Simulation summary

AlNiY₂O₆ (P4/mmm) (under 4.5 GPa) was studied in PET-OMat-S (machine-learned potential), where its volume equals 10.2 Å³/atom.
Within DFT-LDA, MoTi (Cmmm) is found to have a volume of 15.1 Å³/atom.